orthorhombic La8Zn6AlTl (#42)
functional: DFT-r2SCAN
mean density of states in a window of roughly ±0.4 eV centred on EF: 1.006 states/eV per atom